Calculated properties

Crystal & Symmetry & Case & Theory & Remark & Result \\
\hline
cubic Ba₂O₆PaY & Fm3̄m, cubic & at 2.5 GPa & DFT-PBEsol & doubtful & effective mass of electrons 7.69 m_0 \\
hexagonal AsAuCa & P6₃/mmc, hexagonal & - & PBE+D3(BJ) & - & calculated E_gap 0.0 eV \\
cubic Mg₄N₄Sn & P4̄3m, cubic & - & PET-MAD-S 1.6 (machine-learned potential) & - & Voigt–Reuss–Hill shear modulus 89.75 GPa; polycrystalline Young's modulus (Hill) 214.2 GPa; c11 235.2 GPa; c12 56.82 GPa; c44 90.14 GPa; isotropic Poisson ratio (VRH) 0.193 \\
tetragonal InN₄Sc₂Y & I4/mmm, tetragonal & +4.5% shear strain between [110] and [001] & r²SCAN+rVV10 & doubtful & hole effective mass (harmonic mean over directions) 0.422 m_0 \\
CdAg & Pm-3m & - & DFT-PBEsol & - & bulk modulus B0 98 GPa \\
tetragonal Ba₂O₆ScTa & P4/mmm, tetragonal & -2.4% biaxial strain in the (001) plane & DFT-PBE & doubtful & static dielectric constant κ 84 \\
rhombohedral AlInN₂ & R3̄m, rhombohedral & - & DFT-PBE & - & atomic volume 11 A^3/atom \\
trigonal Pb₂SeTe & P3m1, trigonal & - & PET-MAD-S 1.6 (machine-learned potential) & - & atomic volume 40 A^3/atom \\
rutile HfO2 & P42/mnm & -0.8% biaxial strain in the (001) plane & DFT (LDA) & - & hole effective mass (harmonic mean over directions) 1.851 m_0; energy relative to the unstrained structure 2.267 meV/atom; average in-plane stress (σxx + σyy)/2 (tensile > 0) -3.235 GPa \\
SnBr2 & Pnma & on the lattice of SnCl2 & DFT (LDA) & doubtful & hole effective mass (harmonic mean over directions) 2.071 m_0 \\
tetragonal AgSi₂ & I4/mcm, tetragonal & - & DFT-r2SCAN & - & density of states N(E) averaged over approximately EF ± 0.2 eV 0.406 states/eV per atom \\
orthorhombic Al₁₂CuRu & Amm2, orthorhombic & at 2.5 GPa & DFT-PBEsol & - & length of lattice vector a 8.736 Å; b lattice parameter 7.461 Å; lattice parameter c 6.552 Å; theoretical density 3.798 g/cm³; mean nearest-neighbour distance 2.539 Å; min. Ru–1NN distance 2.485 Å \\